Calculated properties

Compound & Case & Method & Remark & Result \\
\hline
ScCp2 adsorbed on Sc/Si-terminated ScSi(010) (axes c < a < b) & - & optB88-vdW//rev-vdW-DF2 & the same calculation in rev-vdW-DF2 missed its lab check & formation energy relative to Sc(s), CH$_4$(g) and H$_2$(g) 7.49 eV \\
one N atom replacing one O atom in amorphous In-Ga-Zn oxide (In:Ga:Zn atomic ratio 1:1:4) & O site, bond lengths before defect formation: 1.83 Å to Ga, 1.98 Å to Zn, 2.05 Å to In, ε$_F$ at CBM, vs. ½N$_2$ and ½O$_2$ & r2SCAN & a learned potential made the glass; not checked against measurements, and a related check on crystals missed; one site in one model; includes a lasting rearrangement of the glass & E$_f$ (q = +1) 4.80 eV \\
Al(CH$_3$CH(CH$_2$)CH$_3$)/RuAl(110) (Al/Ru-terminated) & - & r2SCAN+rVV10//rev-vdW-DF2 & the same calculation in rev-vdW-DF2 missed its lab check; the slab's lower magnetic state isn't used & formation energy relative to Al(s), CH$_4$(g) and H$_2$(g) 1.02 eV \\
In vacancy near the interface of Al$_2$O$_3$ on In-terminated InP(001) & 9.4 Å into the InP from interface 2, the lower cation-terminated (001) face of InP against Al2O3, at a site bonded to 4 P, Fermi level at the VBM of InP, against tetragonal In & HSE06 & one site in one model; the defect moves or rebonds away from this site; a hybrid's energy for a metal is a doubtful reference; not checked against measurements & E$_f$ (q = +1) 2.59 eV; E$_f$ (q = 0) 3.82 eV; E$_f$ (q = -1) 5.12 eV \\
O_i near the amorphous-Al$_2$O$_3$/β-Ga$_2$O$_3$(-201) heterointerface & 4.2 Å into the β-Ga2O3 from interface 1, bonded to 2 O at charge +2, bonded to 3 Ga at charge -2, Fermi level at the VBM of β-Ga2O3, against O2 molecules & HISS & one site in one model; not checked against measurements & E$_f$ (q = +2) -1.01 eV; E$_f$ (q = 0) 2.22 eV; E$_f$ (q = -1) 6.53 eV \\
SiH$_3$SiH$_2$ on PF$_3$-covered, Si-terminated NiSi$_2$(111) (PF$_3$ coverage 1.7 nm⁻²) & 1.15 nm² surface supercell & rev-vdW-DF2 & this method missed its lab check on clean surfaces; an adsorbed state may be short-lived & formation energy relative to SiH$_4$(g) and H$_2$(g) -0.84 eV; change in adsorption energy relative to the clean surface (positive = weaker binding) -0.12 eV \\
Mo(C$_6$H$_6$)(ads) on Mo$_3$Si(110) with Si termination and a precoverage of 17.7 Si/nm² & 1.35 nm² surface supercell & RPBE//rev-vdW-DF2 & the same calculation in rev-vdW-DF2 missed its lab check on clean surfaces; the search may have missed a lower arrangement of the layer & formation energy relative to Mo(s), CH$_4$(g) and H$_2$(g) 6.76 eV; change in adsorption energy relative to the clean surface (positive = weaker binding) -0.05 eV \\
CH$_3$N(CH)CH$_2$CH$_2$N(CH$_3$)CH$_3$* on Al-terminated Ni$_2$Al$_3$(10-11) & - & optB88-vdW//rev-vdW-DF2 & the same calculation in rev-vdW-DF2 missed its lab check & formation energy taking CH$_4$(g), NH$_3$(g) and H$_2$(g) as reference states 4.36 eV \\
NH$_2$/Rh(100) & - & optB88-vdW//rev-vdW-DF2 & the same calculation in rev-vdW-DF2 missed its lab check & formation energy relative to NH$_3$(g) and H$_2$(g) -0.82 eV \\
Ti(CH3)Cp2 adsorbed on Si/Ti-terminated C54-TiSi2(131) (axes a < b < c) & - & optB88-vdW//rev-vdW-DF2 & the same calculation in rev-vdW-DF2 missed its lab check; an adsorbate's ring lies on the surface, and has nearly left its metal & formation energy relative to Ti(s), CH$_4$(g) and H$_2$(g) 8.11 eV \\
N vacancy near the interface of SiO$_2$ on the polar faces of GaN & 5.9 Å into the GaN from interface 2, the N face, (000-1), of GaN against SiO2, at a site bonded to 4 Ga, Fermi level at the VBM of GaN, against N2 molecules & HSE06 & one site in one model; not checked against measurements & E$_f$ (q = +2) 0.66 eV; E$_f$ (q = +1) 1.12 eV; E$_f$ (q = 0) 4.07 eV; E$_f$ (q = -1) 7.09 eV \\
HCOO adsorbed on Mo(321) precovered with 7.2 Cl per nm² & 1.11 nm² cell & optB88-vdW//rev-vdW-DF2 & the same calculation in rev-vdW-DF2 missed its lab check on clean surfaces & formation energy taking H$_2$O(g), CH$_4$(g) and H$_2$(g) as reference states 0.61 eV; change in adsorption energy relative to the clean surface (positive = weaker binding) 1.20 eV \\
H/RhAl(110) (Al/Rh termination, I precoverage 4.9 nm⁻²) & 1.01 nm² surface supercell & rev-vdW-DF2 & this method missed its lab check on clean surfaces & E$_f$ [reference species: H$_2$(g)] -0.32 eV; change in adsorption energy relative to the clean surface (positive = weaker binding) 0.17 eV \\
near-interface O interstitial in SiO$_2$/Si(111) & 6.2 Å into a-SiO$_2$ from interface 1, 2 Si neighbours at q = 0, 2 Si neighbours at q = -2, E$_F$ = E$_{VBM}$(Si), vs. O$_2$ molecules & r2SCAN & one site in one model; the defect moves or rebonds away from this site; not checked against measurements & E$_f$ (q = 0) 1.56 eV \\
SiF$_2$N(CH$_3$)$_2$ on the Si/Ti-terminated (0001) surface of Ti$_5$Si$_3$ & - & RPBE//rev-vdW-DF2 & the same calculation in rev-vdW-DF2 missed its lab check; the program warned about an electronic state & E$_{form}$ relative to CH$_4$, NH$_3$, SiH$_4$, HF and H$_2$ gases -1.57 eV \\
SiHI$_2$(ads) on (Co,Si)-terminated CoSi(100) with Cl preadsorbed at 8.5 nm⁻² & 1.17 nm² surface supercell & RPBE//rev-vdW-DF2 & the same calculation in rev-vdW-DF2 missed its lab check on clean surfaces; the surface itself rearranges; the layer rearranges into a higher form than its reference, and a lower one may exist & formation energy taking HI(g), SiH$_4$(g) and H$_2$(g) as reference states 1.43 eV; change in adsorption energy relative to the clean surface (positive = weaker binding) 3.91 eV \\
C interstitial near the nitrided SiO$_2$/4H-SiC interface on the polar (0001) and (000-1) faces & 0.6 Å into the amorphous SiO2 from interface 2, the C face, (000-1), of 4H-SiC against nitrided SiO2, bonded to 1 N + 1 O + 1 Si at charge +2, bonded to 1 N + 1 O + 2 Si at charge -2, Fermi level at the VBM of 4H-SiC, against graphite & r2SCAN & one site in one model; includes a wider rearrangement of the stack; not checked against measurements & E$_f$ (q = 0) 2.58 eV; E$_f$ (q = -1) 5.05 eV; E$_f$ (q = -2) 8.16 eV \\
SiHI2 adsorbed on Si-terminated Mo5Si3(110) & - & RPBE//rev-vdW-DF2 & the same calculation in rev-vdW-DF2 missed its lab check & formation energy taking HI(g), SiH$_4$(g) and H$_2$(g) as reference states -2.13 eV \\
Ir(CO)$_2$/Ir(100) & - & rev-vdW-DF2 & this method missed its lab check & E$_{form}$ using solid Ir and CH$_4$, H$_2$O and H$_2$ gases as references 2.11 eV \\
a Si vacancy near the interface of SiO2 on Si0.75Ge0.25(110) strained to Si & 8.7 Å into the Si0.75Ge0.25 from interface 1, at a site bonded to 3 Ge + 1 Si, Fermi level at the VBM of Si0.75Ge0.25, against Si & r2SCAN & one site in one model; not converged with the cell's size; not checked against measurements & E$_f$ (q = +1) 3.47 eV \\
SiH$_2$CH$_3$* on Si-terminated tetragonal MoSi$_2$(112) with Cl* preadsorbed at 8.1 nm⁻² & 1.24 nm² surface supercell & rev-vdW-DF2 & this method missed its lab check on clean surfaces; the surface itself rearranges; the layer rearranges into a higher form than its reference, and a lower one may exist; an adsorbed state may be short-lived; the layer has a lower arrangement that the search missed; may include a further rebuilding of the surface & formation energy taking CH$_4$(g), SiH$_4$(g) and H$_2$(g) as reference states 0.51 eV; change in adsorption energy relative to the clean surface (positive = weaker binding) 1.13 eV \\
O at an interstitial site in amorphous In-Zn oxide (In:Zn = 5:1 at. ratio) & site that relaxes to a peroxide ion in charge state 0, with one O bonded to In at 2.26 and 2.33 Å and the second O to Zn at 2.06 Å and In at 2.29 and 2.36 Å, E$_F$ = E$_{CBM}$, μ referenced to ½O$_2$ & r2SCAN & a learned potential made the glass; not checked against measurements, and a related check on crystals missed; one site in one model; includes a lasting rearrangement of the glass & E$_f$ (q = -2) -0.67 eV \\
H_i in the interface region of HfO$_2$ on In-terminated InP(001) & 4.5 Å into the InP from interface 2, the lower cation-terminated (001) face of InP against HfO2, bonded to 1 H at charge +1, bonded to 1 In at charge -1, Fermi level at the VBM of InP, against H2 molecules & r2SCAN & one site in one model; the defect moves or rebonds away from this site; its depth differs with its charge; not checked against measurements & E$_f$ (q = +1) -1.40 eV \\
Al(CH$_3$)(ads) on Al$_3$Ta(110) with Al termination and a precoverage of 17.2 Al/nm² & 1.4 nm² surface supercell & RPBE//rev-vdW-DF2 & the same calculation in rev-vdW-DF2 missed its lab check on clean surfaces & formation energy relative to Al(s), CH$_4$(g) and H$_2$(g) 0.67 eV; change in adsorption energy relative to the clean surface (positive = weaker binding) -0.21 eV \\